crystal; space group; system; method; work function φ [eV]
(110) zincblende gallium bismuthide surface; -; -; r2SCAN+rVV10; 4.2
Tb2Rh6Si; Fm-3m; (110) surface; r²SCAN; 4.0
(110) ZrMnSi2 surface; Immm; -; PBEsol; 4.4
(150) Fe3Al2Si4 surface; Cmcm; NSP calculation; r²SCAN; 4.8
BaLa2O2; I4/mmm; (001) surface; r²SCAN; 2.3
(100) Hf3Si2 surface; P4/mbm; -; r2SCAN+rVV10; 3.8
Sb3Se4; R-3m; (0001) surface; r2SCAN+rVV10; 4.6
(201) Sr5Hg2 surface; C2/c; -; PBEsol; 2.7
SrCdBi2; I4/mmm; (118) surface; r²SCAN; 3.5
(111) Sc2RuIr surface; Fm-3m; -; r²SCAN; 3.7
(010) ZrTiPd surface; Amm2; -; r²SCAN; 3.9
Mn2Pd4AlSn; R-3m; (0001) surface; r²SCAN; 4.7